Compound; Symmetry; Case; Method; Mean radial displacement of the defect's first coordination shell (positive outward) [Å]; Maximum displacement of a host atom from its unrelaxed position [Å]
Cd2MgTe6Zn3; Pm; neutral point defect V_Te (site 4 of 6), 24-atom simulation cell; HSE06; -0.196; 0.832
AlCuGa; P4/nmm; neutral point defect V_Ga, 24-atom simulation cell; r²SCAN; 0.013; 0.032
AgCa3Mg2; P4/mmm; neutral point defect Mg_Ag, 24-atom simulation cell; r²SCAN; 0.086; 0.086
AgIn2Sn2; I4mm; neutral point defect V_In (next to 4 Ag, 4 In and 4 Sn), 25-atom simulation cell; r²SCAN; -0.090; 0.228
FeNbF6; Fm-3m; neutral Nb vacancy, 32-atom cell; r²SCAN; 0.244; 0.244
Al2CuNi3; Cmmm; neutral point defect V_Ni (next to 6 Al, 2 Cu and 4 Ni), 36-atom simulation cell; r²SCAN; -0.022; 0.124
AlAuCuMn; F-43m; neutral point defect Au_Mn, 32-atom simulation cell; r²SCAN; 0.086; 0.128
TiW; Pmmn; neutral W vacancy (next to 4 Ti and 4 W), 32-atom cell; r²SCAN; -0.138; 0.616